First-principles data

Crystal & Space group & Theory & Remark & Alloy formation enthalpy from the Pm parent compounds Tl$_{2}$Ga$_{2}$S$_{3}$Te and Tl$_{2}$Ga$_{2}$S$_{3}$Se [meV/atom] \\
\hline
ordered TlGaS$_{1.5}$Te$_{0.25}$Se$_{0.25}$ & Cm & hybrid DFT (HSE06) & doubtful: it relaxed to a cell whose proportions differ from the given one's by over 8% & 0.832 \\